{"formula": "In2 O6 V1 Zn1", "sg": "P1, No. 1", "case": "fluorine atom occupying an oxygen lattice site (site 3 of 6), 1 out of 18", "xc": "HSE", "change in volume per atom [%]": 1.109}
{"formula": "Al9 Co1 Mo1 Ru1", "sg": "R3, No. 146", "case": "iron atom occupying a cobalt lattice site, 1 out of 4", "xc": "r²SCAN", "remark": "doubtful: the cells may differ in a second way, such as a distortion that only some of them made, so their differences needn't come from the stated change", "change in volume per atom [%]": 0.544}